DFT results

Task: estimate the vdW-DF2 result for PdNiSi (space group P4/nmm) (remark: without LO-TO splitting).
Answer: highest optical phonon frequency at Γ 376 cm⁻¹

Q: What does HSE06 give for Ba2FePbS6 (space group P4/mmm)?
A: The total magnetic moment per atom is 0.4 μB/atom.

Task: estimate the SevenNet-l3i5 (machine-learned potential) result for Ta2Se5 (space group Cmmm).
Answer: V/N 29 A^3/atom

Task: estimate the revTPSS result for PbCa₂CuSi₂O₈ (space group P3̄m1).
Answer: total magnetic moment per atom 0.1 μB/atom

Q: What does HSE06 give for VZnCd2Pb3 (space group C2/m) (remark: not the ground state; doubtful: it includes the strain energy of another functional's geometry)?
A: The formation energy is 0.2 eV per atom.

Task: estimate the r2SCAN result for Y₃Ir (space group Cmcm) (under an applied pressure of 6 GPa).
Answer: density of states within about 0.2 eV of the Fermi energy 0.907 states/eV per atom

Task: estimate the rVV10 result for Cd₄SnS₄Te (space group R3m) (remark: doubtful).
Answer: density of states within about 0.2 eV of the Fermi energy 0.143 states/eV per atom

Task: estimate the MACE-MPA-0 (machine-learned potential) result for PbSiTeO6 (space group P-6c2).
Answer: bulk modulus K 103 GPa

Task: estimate the HSE06 result for ordered Ga₀.₄Al₀.₆As₀.₂Sb₀.₈ (space group Cm) (ε_[010] = +1%, uniaxial).
Answer: maximum first-shell Sb–neighbour separation r_max 2.678 Å and average Poisson strain -0.234 %

Experiment gives ZnTiO3 (R-3) a band gap of 3.1 eV.
Task: estimate the HSEsol result for ecandrewsite (ZnTiO₃).
Answer: calculated bandgap energy 4.8 eV

Q: What does PBEsol give for Rh4Zn3P (space group I4/mmm)?
A: The formation energy is -0.5 eV per atom.

Q: What does PET-OMat-S (machine-learned potential) give for Fe₉Al₂Pt (space group P3̄m1)?
A: The bulk modulus K is 141 GPa.

Q: What does PBEsol give for Mg₂RhAl (space group P6₃/mmc)?
A: The calculated bandgap energy is 0.0 eV.

Task: estimate the rev-vdW-DF2 result for TiPtTe₄ (space group P2/m) (under an applied pressure of 6 GPa).
Answer: density of states within about 0.2 eV of the Fermi energy 0.640 states/eV per atom

Q: What does HSE06 give for Zr3PtNiAgAl3 (space group P-62m) (remark: doubtful: it includes the strain energy of another functional's geometry)?
A: The formation energy is -0.7 eV per atom.

Q: What does EAM (force field) give for FePt₄Pd₄ (space group I4/mmm)?
A: The modulus of rigidity (Hill average) is 68.98 GPa, the Young's modulus E in the Hill approximation is 189.9 GPa, the single-crystal elastic constant C11 is 359.6 GPa, the single-crystal elastic constant C12 is 176.6 GPa, the single-crystal elastic constant C13 is 227.9 GPa and the single-crystal elastic constant C33 is 319.4 GPa.

Task: estimate the r2SCAN result for ordered In₀.₆Al₀.₄P (space group R3m) (-1% (112̄0) biaxial strain).
Answer: length of lattice vector c 49.26 Å, density ρ 3.954 g/cc, mean nearest-neighbour distance 2.433 Å, minimum distance from P to its nearest neighbors 2.341 Å, maximum first-shell P–neighbour separation r_max 2.547 Å and relative change in the (112̄0) interplanar spacing 0.688 %

Task: estimate the MEAM (force field) result for Co₃Pt (space group I4/mmm).
Answer: V/N 13 A^3/atom

Task: estimate the PBEsol result for Na₆CdSn₂ (space group C2/m) (-1% (100) biaxial strain).
Answer: density of states within about 0.2 eV of the Fermi energy 0.157 states/eV per atom, E_strained − E_unstrained 0.971 meV/atom and average in-plane stress (σxx + σyy)/2 (tensile > 0) -0.387 GPa

Q: What does SevenNet-0 (machine-learned potential) give for Ti₂RhAl₂ (space group R3m)?
A: The formation energy is -0.5 eV per atom.

Task: estimate the revTPSS result for Ti₅Pt₄NiGe₅ (space group R3m) (under an applied pressure of 6 GPa).
Answer: directionally averaged hole effective mass (harmonic mean) 0.851 m₀

Q: What does BEEF-vdW give for VFeNi₂ (space group P4/mmm) (-0.5% (001) biaxial strain) (remark: doubtful)?
A: The V/N is 11 A^3/atom.

Task: estimate the rMS-RPBEl result for cubic perovskite BaNbO₃ (+2% (110) biaxial strain).
Answer: density of states within about 0.2 eV of the Fermi energy 0.266 states/eV per atom, E_strained − E_unstrained 9.354 meV/atom and average in-plane stress (σxx + σyy)/2 (tensile > 0) 5.575 GPa

Q: What does rMS-RPBEl give for HfFePd6 (space group P4/mmm) (-0.8% biaxial strain in the (001) plane)?
A: The density of states within about 0.2 eV of the Fermi energy is 0.468 states/eV per atom, the near-EF spin polarization is -14.25 % and the highest spin magnetic moment among all atomic sites is 3.502 μ_B.